First-principles data

Q: What does MACE-MPA-0 (machine-learned potential) give for Cr7 S8 in C2/m (remark: not the ground state)?
A: The polycrystalline shear modulus in the Voigt-Reuss-Hill approximation is 34.10 GPa, the Young's modulus (Voigt–Reuss–Hill average) is 79.75 GPa, the isotropic Poisson ratio (VRH) is 0.169, the polycrystalline longitudinal sound velocity is 4.406 km s⁻¹, the aggregate shear-wave velocity VS is 2.780 km s⁻¹ and the Debye temperature derived from elastic moduli is 364.8 K.

Task: estimate the GGA-PBEsol result for Ag8 Al1 in I4/mmm.
Answer: polycrystalline shear modulus in the Voigt-Reuss-Hill approximation 34.05 GPa, Young's modulus (Voigt–Reuss–Hill average) 93.30 GPa, stiffness matrix element C11 180.3 GPa, stiffness matrix element C12 73.03 GPa, stiffness matrix element C13 106.6 GPa and stiffness matrix element C33 144.9 GPa

Q: What does MACE-MPA-0 (machine-learned potential) give for Mo1 Ru4 Ti5 in P4/mmm?
A: The polycrystalline shear modulus in the Voigt-Reuss-Hill approximation is 89.05 GPa, the Young's modulus (Voigt–Reuss–Hill average) is 233.9 GPa, the stiffness matrix element C11 is 384.7 GPa, the stiffness matrix element C12 is 129.1 GPa, the stiffness matrix element C13 is 114.6 GPa and the stiffness matrix element C33 is 395.2 GPa.

Q: What does PET-OMat-S (machine-learned potential) give for Cu1 Sb1 Sr2 in Fm-3m?
A: The polycrystalline shear modulus in the Voigt-Reuss-Hill approximation is 19.13 GPa, the Young's modulus (Voigt–Reuss–Hill average) is 48.15 GPa, the stiffness matrix element C11 is 64.99 GPa, the stiffness matrix element C12 is 17.34 GPa, the stiffness matrix element C44 is 16.51 GPa and the isotropic Poisson ratio (VRH) is 0.259.

Q: What does PET-OMat-S (machine-learned potential) give for La2 Ni1 Pt1 in Pmc21?
A: The polycrystalline shear modulus in the Voigt-Reuss-Hill approximation is 12.92 GPa, the Young's modulus (Voigt–Reuss–Hill average) is 36.45 GPa, the isotropic Poisson ratio (VRH) is 0.411, the polycrystalline longitudinal sound velocity is 3.060 km s⁻¹, the aggregate shear-wave velocity VS is 1.192 km s⁻¹ and the Debye temperature derived from elastic moduli is 139.0 K.

Q: What does r²SCAN give for Cd1 Li2 Se2 Si1 Te2 in Fmm2?
A: The polycrystalline shear modulus in the Voigt-Reuss-Hill approximation is 14.42 GPa, the Young's modulus (Voigt–Reuss–Hill average) is 37.75 GPa, the isotropic Poisson ratio (VRH) is 0.309, the polycrystalline longitudinal sound velocity is 3.468 km s⁻¹ and the aggregate shear-wave velocity VS is 1.823 km s⁻¹.

Q: What does PET-OMAD-S (machine-learned potential) give for Al1 V3 in Cmcm?
A: The polycrystalline shear modulus in the Voigt-Reuss-Hill approximation is 71.19 GPa, the Young's modulus (Voigt–Reuss–Hill average) is 185.4 GPa, the isotropic Poisson ratio (VRH) is 0.302, the polycrystalline longitudinal sound velocity is 6.729 km s⁻¹, the aggregate shear-wave velocity VS is 3.584 km s⁻¹ and the Debye temperature derived from elastic moduli is 501.1 K.

Task: estimate the MACE-MPA-0 (machine-learned potential) result for Mo1 O8 Sr1 V2 in C2/m.
Answer: polycrystalline shear modulus in the Voigt-Reuss-Hill approximation 27.75 GPa, Young's modulus (Voigt–Reuss–Hill average) 73.70 GPa, stiffness matrix element C11 141.1 GPa, stiffness matrix element C12 76.86 GPa, stiffness matrix element C13 46.47 GPa and stiffness matrix element C33 73.69 GPa

Q: What does PET-OMat-S (machine-learned potential) give for Co1 Ti5 in P4/mmm?
A: The polycrystalline shear modulus in the Voigt-Reuss-Hill approximation is 44.80 GPa, the Young's modulus (Voigt–Reuss–Hill average) is 119.1 GPa, the stiffness matrix element C11 is 185.7 GPa, the stiffness matrix element C12 is 76.44 GPa, the stiffness matrix element C13 is 91.37 GPa and the stiffness matrix element C33 is 156.3 GPa.

Task: estimate the SevenNet-l3i5 (machine-learned potential) result for Mo5 Ti2 in I4/mmm.
Answer: polycrystalline shear modulus in the Voigt-Reuss-Hill approximation 40.23 GPa, Young's modulus (Voigt–Reuss–Hill average) 113.2 GPa, stiffness matrix element C11 278.5 GPa, stiffness matrix element C12 157.6 GPa, stiffness matrix element C13 172.6 GPa and stiffness matrix element C33 259.6 GPa

Q: What does PET-OMat-S (machine-learned potential) give for Al1 Pd6 Te1 in P4/mmm?
A: The polycrystalline shear modulus in the Voigt-Reuss-Hill approximation is 28.66 GPa, the Young's modulus (Voigt–Reuss–Hill average) is 79.99 GPa, the stiffness matrix element C11 is 156.8 GPa, the stiffness matrix element C12 is 118.2 GPa, the stiffness matrix element C13 is 110.5 GPa and the stiffness matrix element C33 is 159.6 GPa.

Task: estimate the MACE-MPA-0 (machine-learned potential) result for Lu1 P4 Sc5 Se4 in P-1.
Answer: polycrystalline shear modulus in the Voigt-Reuss-Hill approximation 34.74 GPa, Young's modulus (Voigt–Reuss–Hill average) 84.53 GPa, isotropic Poisson ratio (VRH) 0.217, polycrystalline longitudinal sound velocity 4.685 km s⁻¹, aggregate shear-wave velocity VS 2.818 km s⁻¹ and Debye temperature derived from elastic moduli 327.4 K

Q: What does PET-OMAD-S (machine-learned potential) give for Ag2InSeS2 in Cc?
A: The polycrystalline shear modulus in the Voigt-Reuss-Hill approximation is 9.02 GPa, the Young's modulus (Voigt–Reuss–Hill average) is 25.77 GPa, the isotropic Poisson ratio (VRH) is 0.428, the polycrystalline longitudinal sound velocity is 3.635 km s⁻¹, the aggregate shear-wave velocity VS is 1.290 km s⁻¹ and the Debye temperature derived from elastic moduli is 150.9 K.

Task: estimate the PET-OMAD-S (machine-learned potential) result for Al2 Ga1 Zr1 in I4/mmm.
Answer: polycrystalline shear modulus in the Voigt-Reuss-Hill approximation 74.70 GPa, Young's modulus (Voigt–Reuss–Hill average) 179.3 GPa, stiffness matrix element C11 184.4 GPa, stiffness matrix element C12 98.15 GPa, stiffness matrix element C13 38.13 GPa and stiffness matrix element C33 187.0 GPa

Task: estimate the PET-OMAD-S (machine-learned potential) result for Ga3 Ti5 in Cmmm.
Answer: polycrystalline shear modulus in the Voigt-Reuss-Hill approximation 29.10 GPa, Young's modulus (Voigt–Reuss–Hill average) 80.61 GPa, isotropic Poisson ratio (VRH) 0.385, polycrystalline longitudinal sound velocity 5.094 km s⁻¹, aggregate shear-wave velocity VS 2.203 km s⁻¹ and Debye temperature derived from elastic moduli 297.0 K

Q: What does PET-OMAD-S (machine-learned potential) give for Al3 B1 P1 Sb3 in R3m?
A: The polycrystalline shear modulus in the Voigt-Reuss-Hill approximation is 16.46 GPa, the Young's modulus (Voigt–Reuss–Hill average) is 45.13 GPa, the stiffness matrix element C11 is 67.94 GPa, the stiffness matrix element C12 is 54.30 GPa, the stiffness matrix element C13 is 38.54 GPa and the stiffness matrix element C33 is 136.3 GPa.